RPBE//rev-vdW-DF2 gives Cu(dmap)2 adsorbed on Al-terminated θ-CuAl2(001) precovered with 5.5 CH3 per nm² (1.83 nm² cell, dmap: 1-dimethylamino-2-propoxide) (remark: the same calculation in rev-vdW-DF2 missed its lab check on clean surfaces; the surface itself rearranges; the layer rearranges into a higher form than its reference, and a lower one may exist; it binds differently on the clean surface) a change in adsorption energy from the clean surface (positive if weaker) of 2.16 eV. r2SCAN+rVV10 gives a freestanding (010)-oriented HfO₂ thin film 6 cation layers thick, cut from the ferroelectric orthorhombic Pca2_1 phase (bulk P along [001], HF surface density of 1 per 26 Å² on each of the two faces) (remark: not checked against measurements) a spacing between cation layers 1 and 2 (counted from the surface, mean of both faces) of 2.297 Å, a spacing between cation layers 2 and 3 (counted from the surface, mean of both faces) of 2.690 Å and a spacing between cation layers 3 and 4 (counted from the surface, mean of both faces) of 2.318 Å. LDA on r2SCAN geometries gives the intrinsic stacking fault on (111) in Ir [Fm-3m] (under 3% compressive strain along the plane's normal, counting the work against that constant stress) (remark: not checked against measurements) a fault energy of 400 mJ/m². r2SCAN+rVV10 predicts that substitutional NH on the Te site in a freestanding 2H-MoTe₂ monolayer (remark: not checked against measurements) has a formation energy when neutral (from N2 gas, H2 gas and solid Te) of -0.33 eV. r2SCAN-D4//ωB97X-D3(BJ) gives the gas-phase dissociation MoO2(acac) → MoO(acac) + O (acac: acetylacetonato) (remark: not checked against measurements; a ground state's spin is unsure) a bond dissociation energy at 0 K of 6.69 eV. r2SCAN with semicore states predicts that an O atom (bonded to 2 Ga and 1 Zn at 1.86 to 1.96 Å) in amorphous In-Ga-Zn-O (In:Ga:Zn = 1:2:1) (quenched structure 3, no defects) (remark: such values missed their lab check; a learned potential made the glass) has a quadrupole coupling C_Q of ¹⁷O of 5.06 MHz. PBEsol gives wurtzite AlN with Zn on 8.33% of the cation sites and Ti on 8.33% of the cation sites ((0001) film at +1% biaxial strain, one quasi-random Al40Zn4Ti4N48 cell, single domain) (remark: not checked against measurements) an elastic constant C11 of 333 GPa, an elastic constant C12 of 129 GPa, an elastic constant C13 of 114 GPa, an elastic constant C33 of 276 GPa and an elastic constant C44 of 104 GPa. r2SCAN+rVV10//rev-vdW-DF2 gives the reaction CH2CH* + O* → CH2C* + OH* on Mo(111) (remark: not checked against measurements) a reaction energy (each species adsorbed separately) of 0.15 eV. rev-vdW-DF2 gives the transition state for H diffusion into Cu(100) (1.7 H/nm², most stable subsurface site at depth ≤ 2.15 Å ↔ most stable site at depth 2.15–4.3 Å) a height of H above the clean surface's top atoms of -2.24 Å, a distance from H to the nearest Cu of 1.61 Å and a Bader charge of H of -0.21 e. r2SCAN+rVV10//rev-vdW-DF2 gives the reaction W((CH3)3CN)2(N(CH3)2)2* → W((CH3)3CN)2(N(CH3)2)* + N(CH3)2* on Si-terminated tetragonal WSi2(112) (remark: the same calculation in rev-vdW-DF2 missed its lab check) an activation barrier from the adsorbed reactant of 0.73 eV and an energy of the transition state relative to the gas-phase reactant of -2.49 eV. HSE06 predicts that Hf₀.₅Zr₀.₅O₂ in the tetragonal P42/nmc structure with Y replacing 18.8% of the cations, charge-balanced by vacancies on 4.69% of the O sites (stress-free, Hf₁₃Zr₁₃Y₆O₆₁ SQS supercell, one configuration) (remark: not checked against measurements; the tetragonal cell is distorted, and is tetragonal only on average; nearer to cubic than to tetragonal) has a shortest edge of the pseudocubic cell of 5.129 Å, a middle edge of the pseudocubic cell of 5.139 Å and a longest edge of the pseudocubic cell of 5.140 Å. r²SCAN gives the P–F complex (P(N)–F(N)) in α-GaN (net charge 0 e) (remark: such values missed their lab check) an initial-state N 1s binding-energy shift from the perfect crystal (one atom 2.6 Å from the defect's centre) of 0.09 eV, an initial-state N 1s binding-energy shift from the perfect crystal (mean over 2 atoms 3.2 Å from the defect's centre) of -0.31 eV, an initial-state N 1s binding-energy shift from the perfect crystal (one atom 3.3 Å from the defect's centre) of -0.01 eV, an initial-state N 1s binding-energy shift from the perfect crystal (one atom 3.5 Å from the defect's centre) of 0.38 eV, an initial-state N 1s binding-energy shift from the perfect crystal (one atom 3.9 Å from the defect's centre) of 0.05 eV and an initial-state N 1s binding-energy shift from the perfect crystal (one atom 4.0 Å from the defect's centre) of 0.18 eV. HSE06 on r2SCAN geometries predicts that an O atom (bonded to 1 In and 2 Ga; 2.42 Å from the defect) at an O vacancy (charge 0; the missing O was bonded to 3 In and 1 Ga; nearest metals In at 1.5 Å, In at 2.1 Å, Ga at 2.5 Å, In at 2.8 Å and Ga at 3.5 Å) in a-InGaZnO₄ (remark: such values missed their lab check; a learned potential made the glass) has a quadrupole coupling C_Q of ¹⁷O of -3.83 MHz. PBE0-D3(BJ) gives the gas-phase reaction In(OEt)3 + HF → InF(OEt)2 + EtOH (remark: not checked against measurements) a reaction enthalpy at 298 K of -29.5 kJ/mol and a reaction entropy at 298 K and 1 bar of 28 J/(mol K). PBE0-D3(BJ) predicts that the gas-phase reaction BH2F → BF + H2 (remark: the same calculation in ωB97M-V missed its lab check on main-group barriers) has an activation enthalpy at 298 K (one step) of 386.9 kJ/mol and an activation entropy at 298 K and 1 bar (one step) of 7 J/(mol K). r²SCAN gives the recoil ejection of Si from the surface of clean Si₀.₅Ge₀.₅(100)-p(2×2) surface with buckled dimers (silicon at a depth of 0.88 Å from the slab's highest atom, attached through 3 Si–Ge bonds, recoiling perpendicularly outward, 0 K, 1.22 nm² cell) (remark: not checked against measurements) a frozen-atom removal energy (to take neutral Si far away with every atom frozen) of 5.94 eV. PBEsol on r2SCAN+rVV10 geometries gives an antipolar o-ZrO₂ (100) film (Pbca, freestanding, 6 cation layers thick) (indexed in a 10.1 × 5.3 × 5.1 Å basis, double-sided H₂O adsorption, 2 per side per 27 Å² cell) (remark: the same calculation in r2SCAN+rVV10 missed its lab check) a surface energy (mean of both faces, relative to the crystal and free H2O at 0 K) of -0.15 J/m2 and an energy change from the bare film (per H2O taken up, negative if favorable) of -1.564 eV. CCSD(T)//ωB97X-D3(BJ) predicts that the gas-phase dissociation Ni(OMe) → Ni + OCH3 (remark: not checked against measurements; spin-contaminated) has a bond dissociation energy at 0 K of 2.88 eV. rev-vdW-DF2 predicts that the reaction CCHCHC(C)CHC* → CCHCHCC* + CHC* on Rh(211) has a C-C distance in the transition state (breaking bond) of 2.04 Å, a magnitude of the transition state's imaginary frequency (rigid slab) of 488 cm-1, a net Bader charge on the adsorbate in the transition state of -1.14 e and a zero-point correction to the forward barrier of -0.11 eV. HSE06 gives interstitial Re in diamond cubic Si [Fd-3m] (net spin 1 μB at charge 0 and 2 μB at charge -1) (remark: the spin is unsure; such barriers missed their lab check, and real ones can be far lower) a classical capture barrier from the configuration-coordinate curves (electron capture at charge 0) of 0.01 eV and a Marcus capture barrier (electron capture at charge 0) of 0.01 eV. HSE06-D3(BJ)//r2SCAN+rVV10 predicts that the reaction O-[C6H11]* + MoO2Cl2 → O-MoO2Cl* + [C6H11]Cl at a full inhibitor layer of 3-hexyne (bound by hexyne + H* → C6H11*; 2.7 per nm²), less one molecule per cell, on amorphous MoO3 with 4.1 OH per nm² (a model of molybdenum's native oxide) (1.46 nm² cell) (remark: not checked against measurements; one patch of a glass that a learned potential made) has a reaction energy (from the separated reactants to the adsorbed products) of -0.33 eV and a reaction energy (from the separated reactants to the separated products) of 0.13 eV. PBE0-D3(BJ) on r2SCAN+rVV10 geometries predicts that one He atom in amorphous Si4O5N2 (at one cell's bottleneck, in a ring of 6 Si, 3 N and 3 O atoms, centred 2.04 Å from the nearest atom of the undisturbed glass, closest contact He to O 2.27 Å) (remark: not checked against measurements; a learned potential made the glass) has a barrier to permeation (highest point of the easiest path through the glass, relative to the free gas) of 0.32 eV and a barrier to diffusion (highest point of the easiest path through the glass, relative to the lowest site) of 0.37 eV. rev-vdW-DF2 predicts that interstitial Ni inside the layer in free-standing monolayer 2H-MoSe2 has a most stable charge with Fermi level in mid gap of 0.00 e. r²SCAN gives hydrogen interstitial near the interface of nitrided SiO₂ on polar 4H-SiC surfaces (2.1 Å into the 4H-SiC from interface 2, the C face, (000-1), of 4H-SiC against nitrided SiO2, bonded to 1 C at charge +1, bonded to 1 C at charge -1) (remark: one site in one model; the same calculation in HSE06 missed its lab check) an effective correlation energy U (charge 0) of 0.48 eV. r2SCAN+rVV10 predicts that aniline adsorbed on bare WC(0001), ending in W (in-plane cell area 0.88 nm²) has a change in the cell's dipole moment on adsorption (positive if its positive end points outward) of 0.79 e Å, a change in work function on adsorption of -1.62 eV, a zero-point correction to the adsorption energy of -0.05 eV and a harmonic entropy of adsorption (250 °C, 1 bar) of -216 J/(mol K). scalar-relativistic CCSD(T) predicts that a neutral Pd atom interacting with a neutral Sb atom in vacuum (lowest state identified, spin-unrestricted SCF) (remark: unlike r2SCAN's) has a net number of unpaired spins (1.2 Å apart) of 1 and a net number of unpaired spins (1.6 Å apart) of 1. r2SCAN-D4//ωB97X-D3(BJ) predicts that the dissociative (e,2e) reaction of gas-phase TaHF leading to neutral TaH and the F⁺ ion (remark: not checked against measurements; includes a large, rough spin-orbit shift; a ground state's spin is unsure) has a thermochemical threshold energy at 0 K of 24.04 eV. scalar-relativistic Hartree-Fock gives a neutral Li atom interacting with a neutral S atom in vacuum (lowest-energy state found, classical scattering from the repulsive branch, as a function of c.m. collision energy) (remark: not checked against measurements) a momentum-transfer cross section (at 100 eV) of 1.42 Å², a momentum-transfer cross section (at 300 eV) of 0.678 Å², a momentum-transfer cross section (at 1000 eV) of 0.249 Å² and a momentum-transfer cross section (at 3000 eV) of 0.0763 Å². r2SCAN+rVV10 gives Al(NMe2)3 adsorbed on bare NiAl(110) (not dissociated, surface concentration 1.08E14 cm-2) (remark: this method missed its lab check; counts from the monomer, though the vapour can be largely dimers) an adsorption energy (negative if bound) of -2.78 eV. RPBE//r2SCAN+rVV10 gives the reaction O-H* + BCl3 → O-BCl2* + HCl (first ligand exchange) on (0001)-oriented α-Al₂O₃ with a hydroxylated surface, 15.3 bridge-bonded OH per nm² (in-plane supercell area 1.37 nm²) (remark: not checked against measurements; other bonds change too) a reaction energy (from the separated reactants to the separated products) of -0.13 eV, a reaction energy (from the separated reactants to the adsorbed products, before desorption) of -0.30 eV and a desorption energy of the gaseous product of 0.16 eV. ωB97M-V//ωB97X-D3(BJ) predicts that dissociative electron capture by CBr to give C + Br⁻ in the gas phase (remark: not checked against measurements) has a thermochemical threshold energy at 0 K of 0.08 eV. CCSD(T)//ωB97X-D3(BJ) gives the gas-phase EI fragmentation InHCl₂ + e⁻ → [InCl₂]⁺ + H + 2e⁻ (remark: not checked against measurements) a thermochemical threshold energy at 0 K of 11.00 eV.